Computed values

## RbNa₂SbO₄ [I4̄2m, no. 121]
PBEsol results
V/N: 17.0 Å^3/atom

## Co2NiAl [P4/mmm], -3% uniaxial strain along [110]
PBEsol results
V/N: 10.8 Å^3/atom

## sinoite (disilicon dinitride oxide), -1.5% uniaxial strain along [001], other dimensions held
rev-vdW-DF2 results
theoretical band gap: 5.06 eV

## ScZr3C [Pm-3m]
PBEsol results
bulk modulus B: 125 GPa

## Mg3TaN3 [Cmcm]
PBEsol results
remark: without LO-TO splitting
ω_max(Γ): 847 cm-1

## ordered BaHf₀.₅Zr₀.₅N₂ [I4̄, no. 82]
PBEsol results
electron band mass: 0.37 m_0

## MoAlB4 [P6/mmm]
PET-OMat-S (machine-learned potential) results
softest optical mode frequency at q = 0 (negative if unstable): 148.2 cm-1

## ordered Sc₀.₂₅In₀.₅Ga₀.₂₅N [C2/m, no. 12], +3% biaxial strain in the (010) plane
r2SCAN results
theoretical Eg^dir: 1.188 eV

## Ir-Ag compound IrAg₇ [Fm3̄m, no. 225], +3% biaxial strain in the (001) plane
PBEsol results
D(E) averaged from about 0.2 eV below to about 0.2 eV above EF: 0.400 states/eV per atom
strain-induced change in total energy: 8.161 meV atom⁻¹
mean in-plane normal stress in the tension-positive convention: 2.378 GPa

## TiAgCu4 [F-43m]
PBEsol results
D(E) averaged from about 0.2 eV below to about 0.2 eV above EF: 0.693 states/eV per atom
Voigt–Reuss–Hill shear modulus: 70.92 GPa
VRH-averaged elastic modulus E: 185.1 GPa
elastic constant C11: 238.3 GPa
elastic constant C12: 117.8 GPa
elastic constant C44: 79.08 GPa

## cesium lanthanum bismuth sulfide Cs₂LaBiS₄ [P2/m, no. 10], on the lattice of Rb2LaBiS4
LDA results
theoretical Eg^dir: 2.062 eV

## ordered Sn₀.₂₅Ge₀.₇₅ [Cm, no. 8]
HSE06 results
V/N: 25.8 Å^3/atom